Simulation summary

[one-shot HSE06 on r2SCAN+rVV10 orbitals and geometries] a free-standing (101) film of 8 cation layers cut from polar orthorhombic (Pca21) Hf0.5Zr0.5O2, polar axis c, Hf and Zr in alternate planes, with 1 HCl taken up on each face per 37 Å² cell (remark: this method missed its lab check; it may have no barrier to the lower form; sensitive to the arrangement of H; only metastable; the k-mesh can miss a band edge): ionisation energy (from the bulk band edge, polarization's positive face) = 7.88 eV, ionisation energy (from the bulk band edge, polarization's negative face) = 9.81 eV